{"formula": "TiSiC₂", "sg": "R3m, No. 160", "case": "uniaxially strained by +1.6% along [11-20], zero transverse strain", "xc": "HSE06+D3(BJ)", "theoretical smallest direct gap [eV]": 2.229}
{"formula": "Mo₄GaSe₈", "sg": "F-43m, No. 216", "case": "(001)-plane biaxial strain: +1.6%", "xc": "GGA-PBEsol", "remark": "doubtful: the smearing may have much effect on the result", "spin polarization around the Fermi energy [%]": -20.62, "largest on-site spin moment [μ_B]": 0.169}
{"formula": "AgInBr₂", "sg": "P-3m1, No. 164", "xc": "optB88-vdW", "V/N [A^3/atom]": 29.2}
{"formula": "ordered Hg₀.₅Zn₀.₅S", "sg": "P6₃mc, No. 186", "case": "P3m1-ordered, unlike-pair fraction 50%", "xc": "Stillinger-Weber (force field)", "V/N [A^3/atom]": 22.3}
{"formula": "MnBr₂", "sg": "C2/m, No. 12", "case": "(001)-plane biaxial strain: -0.8%", "xc": "rVV10", "V/N [A^3/atom]": 26.6}
{"formula": "Na5MnO5", "sg": "C2/c", "case": "spins ferromagnetic", "xc": "PBE+U", "largest on-site spin moment [μ_B]": 2.314}
{"formula": "CsCaI₂Br", "sg": "Pmmm, No. 47", "case": "(001)-plane biaxial strain: +2%", "xc": "r2SCAN meta-GGA", "theoretical VBM–CBM gap [eV]": 4.21}
{"formula": "MnB₂", "sg": "P6/mmm, No. 191", "xc": "r2SCAN meta-GGA", "remark": "not the ground state; doubtful; without LO-TO splitting", "highest-frequency Γ mode without LO–TO splitting [cm-1]": 625}